{"compound": "wurtzite aluminum nitride", "space_group": "P6_3mc", "system": "Zn_Al–Be_Al, charge +1, spin 3/2, about Cs symmetry, nucleus: N with 3 Al at 1.90 to 1.93 Å and 1 Zn at 2.11 Å, 5.29 Å from the atom with the most spin", "method": "DD-PBE0 on HSE06 geometries", "remark": "a lower, rearranged state exists; a state with opposed spins is lower; the ground state is unsure", "isotropic part of the nitrogen-14 hyperfine tensor [MHz]": 4.56, "dipolar hyperfine coupling T of ¹⁴N (A∥ = A_iso + 2T) [MHz]": 8.71, "C_Q(¹⁴N) [MHz]": 5.14, "net unpaired spin inside the atomic Voronoi polyhedron [electrons]": 0.553}